Computed values

We ran the Wannier-Mott model (on r2SCAN's masses and permittivity) on BaS [No. 63] and found that its binding energy of the exciton by the Wannier-Mott model is 0.146 eV and its radius of the exciton by the Wannier-Mott model is 10.0 Å.

When Rb2ZnGeSe4 [I-4] is calculated with the Wannier-Mott model (on r2SCAN's masses and permittivity), the binding energy of the exciton by the Wannier-Mott model is 0.130 eV and the radius of the exciton by the Wannier-Mott model is 10.8 Å.

We ran the Wannier-Mott model (on r2SCAN's masses and permittivity) on antifluorite Rb2S and found that its binding energy of the exciton by the Wannier-Mott model is 0.538 eV and its radius of the exciton by the Wannier-Mott model is 4.5 Å.

We ran the Wannier-Mott model (on r2SCAN's masses and permittivity) on cubic CsPbF3 [Pm-3m] and found that its binding energy of the exciton by the Wannier-Mott model is 0.342 eV and its radius of the exciton by the Wannier-Mott model is 7.5 Å.

When TlF [No. 129] is calculated with the Wannier-Mott model (on r2SCAN's masses and permittivity), the binding energy of the exciton by the Wannier-Mott model is 0.179 eV and the radius of the exciton by the Wannier-Mott model is 9.0 Å.

When K2AgAs [Cmcm] is calculated with the Wannier-Mott model (on r2SCAN's masses and permittivity), the binding energy of the exciton by the Wannier-Mott model is 0.142 eV and the radius of the exciton by the Wannier-Mott model is 8.3 Å.

When Ga2Br3Cl [No. 8] is calculated with the Wannier-Mott model (on r2SCAN's masses and permittivity), the binding energy of the exciton by the Wannier-Mott model is 0.327 eV and the radius of the exciton by the Wannier-Mott model is 6.1 Å.

We ran the Wannier-Mott model (on r2SCAN's masses and permittivity) on Na2MgSnS4 [P2/m] and found that its binding energy of the exciton by the Wannier-Mott model is 0.104 eV and its radius of the exciton by the Wannier-Mott model is 13.4 Å.